Mg₂Rh₆C in Fm3̄m, cubic, (111) slab, thickness t = 9.0 Å by r²SCAN+D3(BJ) => specific surface energy 2.37 J/m2
Sc₅Co₂In₄ in Pbam, orthorhombic, (100) slab, thickness t = 11.2 Å by r²SCAN+rVV10 => specific surface energy 1.52 J/m2
IrGaGe₂ in Cmcm, orthorhombic, (001) slab, thickness t = 11.7 Å by SevenNet-0 (machine-learned potential) => specific surface energy 0.59 J/m2
PdBiAs in P213, (001) surface, 6.3 Å film by r2SCAN meta-GGA => specific surface energy 0.57 J/m2
CeIr₂Sn₂ in P4/nmm, tetragonal, (100) slab, thickness t = 6.6 Å by PET-OMat-S (machine-learned potential) => specific surface energy 0.92 J/m2
InGa₃P₃Sb in P3m1, trigonal, (112̄0) slab, thickness t = 4.0 Å by mBEEF (remark: doubtful: it includes the strain energy of another functional's geometry) => specific surface energy 0.42 J/m2
PdNiSn in P2₁/m, monoclinic, (001) slab, thickness t = 12.4 Å by HSE06 hybrid DFT (remark: doubtful: it includes the strain energy of another functional's geometry) => specific surface energy 0.85 J/m2
TaCrAlC in P6₃mc, hexagonal, (101̄0) slab, thickness t = 7.7 Å by AM05 (remark: doubtful: it includes the strain energy of another functional's geometry) => specific surface energy 3.33 J/m2